First-principles data

[GGA-PBE] Cd2MgS2Se (space group P3m1, No. 156): formation energy per atom = -0.9 eV/atom
[MACE-MPA-0+D3(BJ) (machine-learned potential)] MgSnN2 (space group P3m1), -1% biaxial strain in the (0001) plane: volume per atom = 14 Å³/atom